Computed values

According to rev-vdW-DF2, an ordered monolayer of the carboxylic acid C19H38O2 (R-COOH → RCOO* + H*, R = octadecyl, H* on a surface anion) on clean RuO2(110) surface (surface density 5.1 molecules per nm², 2 in each cell) (remark: this kind of calculation missed its lab check; r2SCAN+rVV10's magnetism here may be an artefact; not every molecule is bonded to the surface; protons moved, so the layer isn't quite the equation's product; without spin, though the layer may be magnetic) has a monolayer height, measured from the uncoated surface's highest atom to the molecules' highest atom with H omitted of 21.0 Å.

At the r2SCAN on HSE06 geometries level, interstitial H in diamond-cubic Ge [Fd-3m] (at the measured lattice, charge 0, spin 1/2, about D3d symmetry, nucleus: Ge with 4 Ge at 2.45 Å, 4.02 Å from the atom with the most spin, mean of 12 alike) (remark: this charge is never the stable one; probably depends on the cell's size; the isotropic part lacks core polarization) shows an isotropic hyperfine coupling A_iso of the ⁷³Ge nucleus of -6.34 MHz and a ⁷³Ge anisotropic hf coupling A_aniso (A∥ = A_iso + 2A_aniso) of 0.05 MHz.

At the G0W0@ωB97X-D3(BJ)//ωB97X-D3(BJ) level, gaseous Zn(SiH3) (name: (silyl)zinc) (remark: not checked against measurements) shows an IE of occupied level 7, numbered from the top with degenerate levels merged of 17.7 eV.

According to r²SCAN, tantalum-doped c-SrTiO3 (Pm-3m) (Ta on 6.25% of Ti sites, 1.0×10²¹ Ta atoms per cm³) (periodically repeated neutral dopants, lattice constants fixed at the undoped r2SCAN values, no SOC) (remark: not checked against measurements; forms that distort the whole host were lower) has an E_F − E_C of 0.156 eV.

At the HSE06-D3(BJ)//r2SCAN+rVV10 with a ωB97M-V cluster correction level, the etch step (*O)SiF3 + HF(g) + NH3(g) → *OH + NH3(g) + SiF4(g) (HF breaking the last Si-O back bond, with NH3 as the proton's relay; once the site has reacted with 2 HF) on SiO2 (amorphous, free surface OH: 1.4 nm⁻²) (surface Si with pre-reaction bonds to F of 1.56, 1.57 and 1.58 Å and to O of 1.59 Å, of which the 1.59 Å one breaks, lateral cell area 1.45 nm²) (remark: not checked against measurements; one patch of a glass that a learned potential made; one site of one small amorphous model; the product is barely a minimum; the surface is metastable, as it has a lower form) shows an energy change on forming the adsorbed products from the separated reactants of -1.01 eV and a total desorption energy of the two gaseous products of 1.11 eV.

At the RPBE on rescaled r2SCAN geometries level, an isolated 0.65 nm thick (111) slab of hafnium mononitride (HfN) [Fm-3m] (5 atomic planes, both outermost planes Hf, [10-1] transport at 300 K) (remark: not checked against measurements; very sensitive to the Fermi level) shows a ballistic electrical conductance per unit width with a rigid -0.2 eV shift of the Fermi level of 9.93 G₀/nm, a ballistic electrical conductance per unit width with a rigid -0.1 eV shift of the Fermi level of 8.23 G₀/nm, a ballistic electrical conductance per unit width with a rigid +0.1 eV shift of the Fermi level of 3.94 G₀/nm and a ballistic electrical conductance per unit width with a rigid +0.2 eV shift of the Fermi level of 4.05 G₀/nm.

At the r²SCAN level, the 13 O atoms (those within 4 Å of the defect) at interstitial H (charge -1; as H on metal; nearest metals In at 1.8 Å, Zn at 2.7 Å, In at 2.9 Å, In at 3.3 Å and Ga at 3.3 Å) in amorphous In-Ga-Zn-O (In:Ga:Zn = 10:1:1) (remark: not checked against measurements; a learned potential made the glass; the structure isn't a minimum in HSE06; usually not the lowest form at this charge; without the cell's charged background, about 0.2 eV higher per unit of positive charge) shows a mean initial-state chemical shift in O 1s binding energy with respect to the same sites in the defect-free host of -0.17 eV.

According to HSE, an O atom (bonded to 1 Si at 1.61 Å and 1 Hf at 1.98 Å with an angle of 155°; 3.2 Å from the defect's centre; 0.9 Å into the amorphous HfO2 from the interface) at a Si dangling bond (backed by three Si) (charge 0; spin moment 1 μB; 0.7 Å into the Si from the interface) in a stack of HfO2 on (001)-oriented Si (remark: one small model of the interface) has an O IAO charge (ground state) of -0.84 e.

At the r²SCAN level, chlorine substituting for oxygen in amorphous indium gallium oxide with In:Ga = 2:1 (at an O position whose bonds measured 1.87 and 1.89 Å to Ga and 2.41 and 2.47 Å to In before the defect was created) (remark: a learned potential made the glass; not checked against measurements; one site in one model; includes a lasting rearrangement of the glass) shows a reaction energy for filling the oxygen vacancy with ½Cl2 (charge state +2 → +1, Fermi level at the CBM, negative if favorable) of -1.45 eV.

At the rev-vdW-DF2//r2SCAN+rVV10 level, the etch step CCl4(g) → CCl3 (on 2 Al) + Cl (on 1 Al), where the CCl3 is held only through its Cl, with no bond from its C to the surface (CCl4 breaking its C-Cl bond) on clean AlN(10-10) surface (simulation box with 0.93 nm² in-plane area) (remark: not checked against measurements; a far lower form of the product probably exists) shows an energy of reaction (infinitely separated reactants to product) of -0.92 eV.

At the ωB97X-D3(BJ) level, gaseous NbF5(NCMe) (name: (acetonitrile)pentafluoroniobium) shows a stockholder (Hirshfeld) charge on Nb of 1.04 e, a minimum Hirshfeld charge on a single F atom of -0.27 e, a Hirshfeld charge of the most positive fluorine atom of -0.22 e and a net Hirshfeld charge on the acetonitrile (MeCN) ligand of 0.25 e.

According to transition-state theory on HSE06-D3(BJ)//r2SCAN+rVV10, the reaction Ga-N-H* + SiH2Cl2 → Ga-N-SiH2Cl* + HCl (next cycle's ligand exchange; following N-H* + GaMe3 → N-GaMe2* + CH4 and then N-GaMe2* + NH3 → N-GaMe(NH2)* + CH4 and then N-GaMe(NH2)* + NH3 → N-Ga(NH2)2* + CH4; the grafted Ga is bonded to one N and one NH2 of the surface) on β-Si3N4(0001) with 6.0 NH2 and 6.0 NH per nm² (1.50 nm² cell) (remark: r2SCAN+rVV10 missed its lab check on barriers; a higher saddle may lie on the way; the products lie above the transition state) has a log10 reaction rate (s⁻¹ per free site, from the gas, 1 Torr, 400 °C) of 3.4, a base-10 logarithm of the forward reaction rate constant (s⁻¹) from the adsorbed complex at 100 °C of -1.5, a base-10 logarithm of the forward reaction rate constant (s⁻¹) from the adsorbed complex at 200 °C of 1.7, a base-10 logarithm of the forward reaction rate constant (s⁻¹) from the adsorbed complex at 300 °C of 3.7 and a base-10 logarithm of the forward reaction rate constant (s⁻¹) from the adsorbed complex at 400 °C of 5.2.

According to a mean-field microkinetic model on r2SCAN+rVV10//rev-vdW-DF2 (worse than guessing on published processes), thermal ALD of ZrSi2 on Si-terminated ZrSi2(021) (axes c < a < b) from Zr(N(CH3)2)3Cp, then SiH2Cl2 (doses: 10 Pa for 2 s then 100 Pa for 10 s, with 5 s purges) (remark: this model missed its lab check; the model has no sink for the precursor's carbon, so any that stays limits growth; some by-products' volatility is assumed; no growth of ZrSi2, with solid SiC favoured; that may be false, as this functional puts deposition too far uphill) has a net areal density of Si atoms added per cycle at 200 °C of 0.00 atoms/nm², a net areal density of Zr atoms added per cycle at 200 °C of 0.00 atoms/nm², a net areal density of Si atoms added per cycle at 300 °C of 0.00 atoms/nm², a net areal density of Zr atoms added per cycle at 300 °C of 0.00 atoms/nm², a net areal density of Si atoms added per cycle at 400 °C of 0.00 atoms/nm² and a net areal density of Zr atoms added per cycle at 400 °C of 0.00 atoms/nm².

At the PBEsol on rescaled r2SCAN geometries level, He bound to the Al vacancy in cobalt aluminide (CoAl) [Pm-3m] (He with 8 Co and 6 Al neighbors) (remark: not checked against measurements; run without spin, though r2SCAN would give the crystal moments) shows an interstitial He–vacancy binding energy without zero-point correction (positive = attractive) of 3.41 eV and a vacancy trap binding energy for the helium interstitial (attraction positive, r2SCAN ZPVE included) of 3.42 eV.

According to r2SCAN+rVV10, a free-standing (110) film of 6 cation layers cut from rutile (P42/mnm) TiO2 (2×1 cell, bare, doped with 2 N for O and 1 O vacancy per 38 Å² cell, dopants in the outermost cation layer) (remark: not checked against measurements) has a mean change on doping in the bond vectors of cation layer 1, counted from the face near the dopants of 0.39 Å, a mean change on doping in the bond vectors of cation layer 2, counted from the face near the dopants of 0.11 Å, a mean change on doping in the bond vectors of cation layer 3, counted from the face near the dopants of 0.06 Å, a mean change on doping in the bond vectors of cation layer 4, counted from the face near the dopants of 0.03 Å, a mean change on doping in the bond vectors of cation layer 5, counted from the face near the dopants of 0.02 Å and a mean change on doping in the bond vectors of cation layer 6, counted from the face near the dopants of 0.01 Å.

According to r²SCAN, tellurium on the arsenic site neighboring copper on the gallium site in zinc-blende gallium(III) arsenide (net charge -1 e) has a q_Bader(As) averaged over 3 atoms 3.0 Å from the defect center of -0.60 e, a q_Bader(Ga) averaged over 3 atoms 3.3 Å from the defect center of 0.64 e, a q_Bader(Ga) averaged over 5 atoms 4.1 Å from the defect center of 0.66 e and a q_Bader(Ga) averaged over 3 atoms 4.9 Å from the defect center of 0.66 e.

According to GGA-PBEsol, sulfur diffusing interstitially in alpha-quartz germania (path: the lowest for long-range travel, charge +2) (remark: not checked against measurements) has an E_m of 1.00 eV.

At the LC-ωPBE-D3(BJ)/SMD//B3LYP-D4 level, the reaction SiF3-Si(OH)3 + F⁻ (Si-Si cleavage, aqueous, Si cluster model) (associative pathway, 3 additional explicit waters, etchant concentration 1 mol/L) (remark: this method missed its lab check) shows a maximum Gibbs energy rise from the reactants or any minimum to a later transition state at 25 °C of 115.7 kJ/mol and a log₁₀(k_TST/s⁻¹) per bond (25 °C, [etchant] = 1 M) of -7.5.

At the GGA-PBEsol level, randomly located aluminum vacancy defects (V_Al) in Zr3Al [Pm-3m] (23% of Al sites, equivalent to 5.8 per 100 total lattice sites) shows an RMS atomic displacement from lattice sites of 0.03 Å and a largest principal strain against the equal-volume perfect lattice in any cell, good to 2 points of 0.5 %.

According to rev-vdW-DF2, the reaction Ni(tmeda)Cl2* → Ni(tmeda)Cl* + Cl* on Al/Ni-terminated NiAl(110) precovered with 21.9 Ni per nm² (1.64 nm² cell, tmeda: tetramethylethylenediamine) (remark: further bonds break past the saddle) has a Ni-Cl bond length in the transition state (breaking bond) of 2.72 Å, an imaginary frequency of the transition state (magnitude, rigid slab) of 27 cm^-1, a net Bader charge of the adsorbate at the transition state of -0.17 e and a ZPE correction to E_a,fwd of -0.03 eV.

At the HSE level, near-interface N_O plus H in an a-HfO2/a-InGaZn4O7 stack (at a depth of 6.7 Å in amorphous InGaZn4O7 from interface 1) (remark: one site in one model; the passivant doesn't stay bonded at the defect; its depth differs with its charge) shows a spin-only total magnetic moment of the supercell, charge state +6 of 0.00 μB.

At the HSE level, Ti on Al's site in Al2SbAs [P-4m2] (an ordered alloy) (remark: spin-orbit coupling matters here, and is left out; less sure for a partly filled d or f shell; this method missed its lab check) shows a charge-state transition level (+1/0) referenced to the VBM of 0.25 eV, a charge-state transition level (+1/0) under the CBM of 1.10 eV, a charge-state transition level (0/-1) referenced to the VBM of 1.18 eV and a charge-state transition level (0/-1) under the CBM of 0.16 eV.

At the r²SCAN level, an O atom (bonded to 3 Ga; 1.75 Å from the defect) at interstitial H (charge -1; as a hydroxyl; nearest metals Ga at 2.2 Å, Ga at 2.3 Å, Ga at 2.3 Å, Ga at 2.6 Å and Ga at 2.7 Å) in amorphous In-Ga oxide (In:Ga = 1:5) (remark: not checked against measurements; a learned potential made the glass; metals trap two of the electrons, and in HSE06 such forms are almost never as stable as charge +1; includes a lasting rearrangement of the glass; without the cell's charged background, about 0.2 eV higher per unit of positive charge; with the core hole its sign may differ) shows an initial-state chemical shift of the O 1s binding energy from its mean in the defect-free film of -0.50 eV and an initial-state O 1s core-level binding energy shift relative to the same atom in the defect-free structure of -0.34 eV.

At the RPBE on rescaled r2SCAN geometries level, Ar bound to the Ni vacancy in Ni2Al3 [P-3m1] (Ar next to 6 Al and 1 Ni, host Al displaced off the lattice sites, including the vacancy's formation, Ar taken from Ar gas, removed Ni referred to the pure element) (remark: not checked against measurements) shows an E_sol (no ZPE) of 7.11 eV and a solution energy including r2SCAN zero-point energy of 7.14 eV.

At the TASK on r2SCAN geometries level, heavily doped ZnTe (F-43m) with 3.12% substitution of Te by P ([P] = 5.6×10²⁰ cm⁻³) (periodically repeated neutral impurity, at the pure host's r2SCAN+rVV10 lattice constants, SOC not included) (remark: not checked against measurements) shows a folding-corrected band slope dE/dk at the Fermi surface relative to the undoped band's of 0.98, a spectral weight of the unfolded band at the Fermi surface of 97 %, a P character of the band at the Fermi surface of 3.3 % and a band weight on replaced host atom (undoped, at FS) of 2.6 %.

At the r2SCAN on HSE06 geometries level, yttrium on the aluminum site neighboring magnesium on the aluminum site in sapphire (aluminum oxide) (charge 0, spin 1/2, about C1 symmetry, nucleus: O with 3 Al at 1.87 to 1.97 Å and 1 Mg at 2.30 Å, with the most spin) (remark: in a test radical the isotropic part was over 25% off the all-electron value) shows an isotropic part of the ¹⁷O hyperfine tensor of -77.4 MHz and an anisotropic ¹⁷O hyperfine coupling constant b (A∥ = a + 2b) of -86.6 MHz.

According to r2SCAN on r2SCAN+rVV10 geometries, the reaction Si-CH3 + H2S → Si-SH + CH4 of one molecule with one Si-CH3 bond in carbon-doped oxide (SiCOH) with one CH3 per Si (amorphous Si22C22O33H66 model) (at the bond giving the lowest saddle point located) (remark: barely checked against measurements; the glass is a bond-switching model; probably about 0.2 eV too low, to judge by coupled cluster on molecules) has an E_a (from the molecule's lowest state next to the bond) of 2.19 eV.

According to r2SCAN+rVV10, SiHCl3 on pristine cubic (bixbyite) In2O3(111) (associative (non-dissociative) adsorption at 0.56 nm⁻²) (remark: not checked against measurements; at best metastable, as a reacted form is lower in r2SCAN+rVV10) has an E_ads (negative for stable adsorption) of -1.39 eV.

According to rev-vdW-DF2, Al(acac)Cl2 adsorbed on Al/Cu-terminated θ-CuAl2(101) (acac: acetylacetonate) (remark: some starts fell apart, so it may be short-lived) has a shortest C-Cu distance (adsorbate C, surface Cu) of 2.07 Å, a shortest O-Al distance (adsorbate O, surface Al) of 1.86 Å, a longest intra-adsorbate C-C bond length of 1.52 Å, a longest Al–O bond in the adsorbed species of 1.85 Å, a longest C–O bond in the adsorbed species of 1.51 Å and a longest Al–Cl bond in the adsorbed species of 2.13 Å.

At the r2SCAN+rVV10 level, monoclinic (P21/c) HfO2 with Y on 3.12% of the cation sites and V on 3.12% of the cation sites (stress-free, one quasi-random Hf30YVO64 cell) (remark: not checked against measurements) shows a mean electronic dielectric constant of 4.73.

At the rev-vdW-DF2 level, the band of the symmetric C-H stretch of CH3 bonded to C (2 modes per cell) at the reacting site after the step SiH3(NiPr2) → SiH3* + NiPr2* on clean Mo(110) surface (computational cell 1.1 nm² in area) (remark: not checked against measurements; the product may have lower forms) shows a surface-normal component of the infrared intensity per cell of 10 km/mol.

At the harmonic transition-state theory on RPBE//rev-vdW-DF2 level, the reaction BH3* → BH2* + H* on Rh(111) precovered with 1.9 acac per nm² (1.57 nm² cell, acac: acetylacetonate) (remark: any barrier to entering the layer is left out) shows a log10 γ (reaction probability per gas-phase collision with the surface, no blocking by the layer, 300 °C) of 0.0.